First-principles data

MS1 gives MoNb2Ta2P5 [P-6m2] (P-6m2 configuration, 0% heteroatomic pairs) (remark: doubtful: it includes the strain energy of another functional's geometry) an energy relative to the P-6m2 ordering with 13% unlike pairs of -2.485 meV atom⁻¹.